Calculated properties

[PBE] MnRuP (Pnma): net magnetic moment μ = 1.1 μB per atom
[PBE] Cu3CSe (Pmmm): density of electronic states g(E) within roughly 0.2 eV on either side of the Fermi level = 0.757 states/eV per atom
[LDA] ScInYN3 (C2/m): E_f = -1.4 eV atom⁻¹
[PBE] ordered AlSb0.5As0.5 (P-4m2): directionally averaged hole effective mass (harmonic mean) = 0.175 m₀, G_VRH = 33.39 GPa, Hill-averaged Young's modulus = 83.79 GPa, elastic stiffness constant C11 = 107.5 GPa, elastic stiffness constant C12 = 21.98 GPa
[PBE] L11 NiCu: density of electronic states g(E) within roughly 0.2 eV on either side of the Fermi level = 0.908 states/eV per atom, average Fermi velocity = 3.334 10⁵ m/s
[PBE+SOC] HfTaSi2 (Pmmm): density of electronic states g(E) within roughly 0.2 eV on either side of the Fermi level = 0.502 states/eV per atom, average Fermi velocity = 5.738 10⁵ m/s
[r²SCAN+D3(BJ)] SnCl4 (P2/c), +0.8% isotropic strain within the (001) plane: volume per atom = 27 A^3/atom
[PET-OMat-S (machine-learned potential)] ScTiN2 (Pmmn): volume per atom = 10 A^3/atom
[HSE06] PbTiBr6, free-standing 2D crystal, uniaxial Δa/a0 = +3.2%, with a the shortest lattice vector: ionization energy = 7.2 eV
[PBE+D3(BJ)] ordered GaTe0.125Se0.875 (P3m1): electron effective mass m* = 0.10 m₀
[PBEsol] LiErSe2 (R-3m): net magnetic moment μ = 0.7 μB per atom
[PET-MAD-S 1.6 (machine-learned potential)] La2CdSnO6 (P21/c), shear strain of +3.6% between the [100] and [010] directions: energy relative to the unstrained structure = 3.147 meV atom⁻¹, tangential stress = 1.965 GPa
[PBEsol] HfGeSi2O8 (C2/m): E_f = -2.6 eV atom⁻¹
[MACE-MPA-0 (machine-learned potential)] KYSn2O6 (Fm-3m): volume per atom = 13 A^3/atom
[revPBE] RuCoPdNi (Pmmm): net magnetic moment μ = 1.1 μB per atom
[HSE06] Ga2SeS, sheet (remark: doubtful): E_vac − E_CBM = 3.5 eV
[r²SCAN+rVV10] MgLu2Ga (Fm-3m), in the MgLu2Al lattice: density of electronic states g(E) within roughly 0.2 eV on either side of the Fermi level = 0.557 states/eV per atom, average Fermi velocity = 4.548 10⁵ m/s, G_VRH = 33.35 GPa, Hill-averaged Young's modulus = 83.62 GPa, elastic stiffness constant C11 = 72.94 GPa, elastic stiffness constant C12 = 48.44 GPa
[LDA] InAs, [111] axis strained uniaxially by -1.5%: lowest zone-center optical phonon frequency (negative if imaginary) = 217.2 cm^-1
[PBEsol] HfTiGe2Si2 (F222), -3% uniaxial strain along [100], other dimensions held: mean nearest-neighbor separation = 2.604 angstrom, minimum distance from Ge to its nearest neighbors = 2.594 angstrom, maximum distance from Ge to its first-shell neighbors = 2.894 angstrom
[PBEsol] SrLaFeTiO6 (F-43m), [111] axis strained uniaxially by -0.75%: density of electronic states g(E) within roughly 0.2 eV on either side of the Fermi level = 0.389 states/eV per atom, spin polarization around the Fermi energy = -99.99 %, max. atomic spin moment ms = 0.931 μ_B, energy relative to the unstrained structure = 0.577 meV atom⁻¹, uniaxial stress (+ tensile, − compressive) = -2.030 GPa
[PBE] ordered In0.5Ga0.5Se (I4/mcm): volume per atom = 28 A^3/atom
[PBEsol] CoPtGeSi (Pm) (remark: doubtful: it includes the strain energy of another functional's geometry): E_f = -0.5 eV atom⁻¹
[PBEsol] YGaAl2N4 (Cm): E_f = -1.1 eV atom⁻¹
[PET-OMat-S (machine-learned potential)] TaSiC2 (Pm): lowest zone-center optical phonon frequency (negative if imaginary) = 53.87 cm^-1